Calculations on Heusler Co$_{2}$MnGe(100) on double perovskite Ca$_{3}$WO$_{6}$(001) with r2SCAN+rVV10 yield a minimum atom–atom distance between film and substrate of 1.99 Å and an interface dipole potential step ΔV of 2.01 eV.

Calculations on F-43m NbFeSb(110) on Fd-3m Ge(100), fit 2 with r2SCAN+rVV10 yield a minimum atom–atom distance between film and substrate of 2.29 Å and an interface dipole potential step ΔV of -0.692 eV.

Calculations on monoclinic ZrTe$_{3}$(10$\bar{1}$) on rhombohedral Bi$_{2}$Te$_{3}$(0001) with r2SCAN+rVV10 yield a minimum atom–atom distance between film and substrate of 3.53 Å and an interface dipole potential step ΔV of 0.0624 eV.

Calculations on fcc Pt(100) on orthorhombic RuAs$_{2}$(101) with r2SCAN+rVV10 yield a minimum atom–atom distance between film and substrate of 2.43 Å and an interface dipole potential step ΔV of 1.01 eV.